cleavage of Al(C2H5)F2* into AlF2* and C2H5* on γ-TiAl(110) terminated by Al was studied in harmonic transition-state theory on r2SCAN+rVV10//rev-vdW-DF2 (remark: the same calculation in rev-vdW-DF2 missed its lab check on barriers; no saddle was found on the path; the slab's lower magnetic state isn't used), where its decadic logarithm of the forward rate coefficient in s⁻¹ at 200 °C equals 7.0, its decadic logarithm of the forward rate coefficient in s⁻¹ at 300 °C equals 8.2, its decadic logarithm of the forward rate coefficient in s⁻¹ at 400 °C equals 9.1, its log10 of the backward rate constant in site⁻¹ s⁻¹ at 300 °C and unit coverages equals 12.9 and its log10 of the fraction of gas-phase collisions with the surface that lead to reaction at 300 °C equals 0.0.
the surface reaction BH2F_ads → BH2_ads + F_ads on single-crystal Mo(111) was studied in harmonic transition-state theory on r2SCAN+rVV10//rev-vdW-DF2 (remark: the same calculation in rev-vdW-DF2 missed its lab check on barriers), where its decadic logarithm of the forward rate coefficient in s⁻¹ at 200 °C equals 12.0, its decadic logarithm of the forward rate coefficient in s⁻¹ at 300 °C equals 12.2, its decadic logarithm of the forward rate coefficient in s⁻¹ at 400 °C equals 12.3, its log10 of the backward rate constant in site⁻¹ s⁻¹ at 300 °C and unit coverages equals 5.9 and its log10 of the fraction of gas-phase collisions with the surface that lead to reaction at 300 °C equals 0.0.
Within harmonic transition-state theory on rev-vdW-DF2, the surface reaction SiH3F_ads → SiH3_ads + F_ads on single-crystal W(110) (remark: this method missed its lab check on barriers; it probably has a faster way to split) is found to have a decadic logarithm of the forward rate coefficient in s⁻¹ at 200 °C of 5.9, a decadic logarithm of the forward rate coefficient in s⁻¹ at 300 °C of 7.1, a decadic logarithm of the forward rate coefficient in s⁻¹ at 400 °C of 7.9, a log10 of the backward rate constant in site⁻¹ s⁻¹ at 300 °C and unit coverages of 9.5 and a log10 of the fraction of gas-phase collisions with the surface that lead to reaction at 300 °C of 0.0.
the reaction CH3CH* → CH2CH* + H* on Si-terminated NbSi2(10-12) was studied in harmonic transition-state theory on rev-vdW-DF2 (remark: this method missed its lab check on barriers), where its decadic logarithm of the forward rate coefficient in s⁻¹ at 200 °C equals 7.6, its decadic logarithm of the forward rate coefficient in s⁻¹ at 300 °C equals 8.5, its decadic logarithm of the forward rate coefficient in s⁻¹ at 400 °C equals 9.2 and its log10 of the backward rate constant in site⁻¹ s⁻¹ at 300 °C and unit coverages equals 7.4.
the reaction Ru(C2H5)Cp(CO)2* → RuCp(CO)2* + C2H5* on Ru(0001) precovered with 1.9 (Cp) per nm² (1.59 nm² cell) was studied in harmonic transition-state theory on r2SCAN+rVV10//rev-vdW-DF2 (remark: the same calculation in rev-vdW-DF2 missed its lab check on clean surfaces' barriers; may be too fast, as any rise to the separated fragments isn't counted), where its decadic logarithm of the forward rate coefficient in s⁻¹ at 200 °C equals 6.3, its decadic logarithm of the forward rate coefficient in s⁻¹ at 300 °C equals 7.4, its decadic logarithm of the forward rate coefficient in s⁻¹ at 400 °C equals 8.2 and its log10 of the reactive sticking coefficient at 300 °C, neglecting site blocking by the layer equals 0.0.
Within harmonic transition-state theory on optB88-vdW//rev-vdW-DF2, the elementary step *EtCp + *O → *cyclo[C(CHCH3)CHCHCHCH] + *OH over Rh(111) (remark: the same calculation in rev-vdW-DF2 missed its lab check on barriers; the barrier may be too low, as DFT didn't follow the whole path) is found to have a log10 k_fwd (s⁻¹ per site, unit coverages) at 200 °C of 2.7, a log10 k_fwd (s⁻¹ per site, unit coverages) at 300 °C of 4.5, a log10 k_fwd (s⁻¹ per site, unit coverages) at 400 °C of 5.8 and a log10 of the backward rate constant in site⁻¹ s⁻¹ at 300 °C and unit coverages of 3.1.
the surface reaction CH3C(O)CHC(O)CH2O_ads → CH3C(O)CHC(O)CHO_ads + H_ads on single-crystal Cu(111) was studied in harmonic transition-state theory on RPBE//rev-vdW-DF2, where its decadic logarithm of the forward rate coefficient in s⁻¹ at 200 °C equals 5.4, its decadic logarithm of the forward rate coefficient in s⁻¹ at 300 °C equals 6.8, its decadic logarithm of the forward rate coefficient in s⁻¹ at 400 °C equals 7.8 and its log10 of the backward rate constant in site⁻¹ s⁻¹ at 300 °C and unit coverages equals 10.3.
WOCl4_ads → WCl4_ads + O_ads on silicon-terminated tetragonal WSi2(112) was studied in harmonic transition-state theory on RPBE//rev-vdW-DF2 (remark: the surface itself rearranges; a lower path, on which other bonds change too, may exist; a reactant or product has no intact minimum), where its decadic logarithm of the forward rate coefficient in s⁻¹ at 200 °C equals -0.3, its decadic logarithm of the forward rate coefficient in s⁻¹ at 300 °C equals 2.0, its decadic logarithm of the forward rate coefficient in s⁻¹ at 400 °C equals 3.6 and its log10 of the fraction of gas-phase collisions with the surface that lead to reaction at 300 °C equals -8.8.
Within harmonic transition-state theory on rev-vdW-DF2, HN(CH3)2(ads) → N(CH3)2(ads) + H(ads) on Al-terminated Al3Ti(110) (remark: this method missed its lab check on barriers) is found to have a decadic logarithm of the forward rate coefficient in s⁻¹ at 200 °C of 3.1, a decadic logarithm of the forward rate coefficient in s⁻¹ at 300 °C of 4.9, a decadic logarithm of the forward rate coefficient in s⁻¹ at 400 °C of 6.2, a log10 of the backward rate constant in site⁻¹ s⁻¹ at 300 °C and unit coverages of 3.0 and a log10 of the fraction of gas-phase collisions with the surface that lead to reaction at 300 °C of -2.6.
Within harmonic transition-state theory on optB88-vdW//rev-vdW-DF2, the reaction Mo(N(CH3)2)* → Mo(CH3NCH2)* + H* on Mo/N-terminated β-Mo2N(001) (remark: the same calculation in rev-vdW-DF2 missed its lab check on barriers; the barrier may be too low, as DFT didn't follow the whole path) is found to have a decadic logarithm of the forward rate coefficient in s⁻¹ at 200 °C of 5.3, a decadic logarithm of the forward rate coefficient in s⁻¹ at 300 °C of 6.8, a decadic logarithm of the forward rate coefficient in s⁻¹ at 400 °C of 7.9 and a log10 of the backward rate constant in site⁻¹ s⁻¹ at 300 °C and unit coverages of 5.9.
SiClOC(CH3)(CHC(CH3)(O))_ads → acac_ads + SiCl_ads on PtSi(011) (Si termination, b < a < c) (acac: acetylacetonate) was studied in harmonic transition-state theory on rev-vdW-DF2 (remark: this method missed its lab check on barriers; the barrier may be too low, as DFT didn't follow the whole path), where its decadic logarithm of the forward rate coefficient in s⁻¹ at 200 °C equals -2.9, its decadic logarithm of the forward rate coefficient in s⁻¹ at 300 °C equals 0.3, its decadic logarithm of the forward rate coefficient in s⁻¹ at 400 °C equals 2.5 and its log10 of the backward rate constant in site⁻¹ s⁻¹ at 300 °C and unit coverages equals 4.3.
the dissociation step Ti(CH3)Cl3(a) → TiCl3(a) + CH3(a) on the Si-terminated C49-TiSi2(021) slab (bulk cell with a < c < b) was studied in harmonic transition-state theory on RPBE//rev-vdW-DF2 (remark: DFT didn't follow the whole path; the reactant is unbound in this method, so this means little), where its decadic logarithm of the forward rate coefficient in s⁻¹ at 200 °C equals 1.7, its decadic logarithm of the forward rate coefficient in s⁻¹ at 300 °C equals 3.4 and its decadic logarithm of the forward rate coefficient in s⁻¹ at 400 °C equals 4.7.
the surface step TaHI4* + H* ⟶ TaI4* + H2* on Al3Ta(110) terminated by Al was studied in harmonic transition-state theory on optB88-vdW//rev-vdW-DF2 (remark: the same calculation in rev-vdW-DF2 missed its lab check on barriers), where its log10 k_fwd (s⁻¹ per site, unit coverages) at 200 °C equals 1.0, its log10 k_fwd (s⁻¹ per site, unit coverages) at 300 °C equals 3.1, its log10 k_fwd (s⁻¹ per site, unit coverages) at 400 °C equals 4.6 and its log10 of the backward rate constant in site⁻¹ s⁻¹ at 300 °C and unit coverages equals 0.1.
the reaction Co(EtCp)* → Co(cyclo[C(CHCH3)CHCHCHCH])* + H* on Si-terminated CoSi2(111) was studied in harmonic transition-state theory on RPBE//rev-vdW-DF2, where its decadic logarithm of the forward rate coefficient in s⁻¹ at 200 °C equals 2.7, its decadic logarithm of the forward rate coefficient in s⁻¹ at 300 °C equals 4.5, its decadic logarithm of the forward rate coefficient in s⁻¹ at 400 °C equals 5.8 and its log10 of the backward rate constant in site⁻¹ s⁻¹ at 300 °C and unit coverages equals 6.9.
Within harmonic transition-state theory on rev-vdW-DF2, the reaction HCHO* → HCO* + H* on Pt(111) (remark: this method missed its lab check on barriers) is found to have a decadic logarithm of the forward rate coefficient in s⁻¹ at 200 °C of 12.1, a decadic logarithm of the forward rate coefficient in s⁻¹ at 300 °C of 12.2, a decadic logarithm of the forward rate coefficient in s⁻¹ at 400 °C of 12.3, a log10 of the backward rate constant in site⁻¹ s⁻¹ at 300 °C and unit coverages of 3.0 and a log10 of the fraction of gas-phase collisions with the surface that lead to reaction at 300 °C of -0.1.
the reaction Ti(NH3)F3* → Ti(NH2)(HF)F2* on N/Ti-terminated TiN(100) was studied in harmonic transition-state theory on RPBE//rev-vdW-DF2 (remark: no saddle, and the path may rise further), where its decadic logarithm of the forward rate coefficient in s⁻¹ at 200 °C equals -2.1, its decadic logarithm of the forward rate coefficient in s⁻¹ at 300 °C equals 0.5, its decadic logarithm of the forward rate coefficient in s⁻¹ at 400 °C equals 2.3 and its 300 °C reverse rate constant, log10(k/s⁻¹) equals 12.6.